DFT results

Formula & Symmetry & Theory & Result & experiment \\
\hline
AsTe$_{2}$ & #5 & r²SCAN+rVV10 & average volume per atom 29 Å³/atom & - \\
Y$_{3}$In$_{3}$Sb$_{2}$O$_{14}$ & #12 & r2SCAN meta-GGA & magnetic moment per atom 0.0 μB/atom & - \\
Li$_{3}$Hg (111) surface & #221 & r2SCAN meta-GGA & electron work function 3.4 eV & - \\
LiAl$_{2}$VN$_{4}$ (110) surface & #31 & r2SCAN meta-GGA & surface energy γ 1.6 J m⁻² & - \\
platinum disulphide & #166 & r²SCAN+rVV10 & theoretical energy gap 1.1 eV & PtS2 (P-3m1): band gap = 0.95 eV (layer-type structure) \\
ScZr$_{2}$N$_{3}$ & #164 & r2SCAN meta-GGA & room-temperature resistivity 17 μΩ cm & - \\
HfNb$_{2}$Cu & #131 & derived from Eliashberg theory (on r²SCAN's linear response, with PBEsol's spin-orbit correction) & thermodynamic critical magnetic field at 0 K 172 mT & - \\
MgAgP & #215 & r2SCAN meta-GGA & magnetic moment per atom 0.0 μB/atom & - \\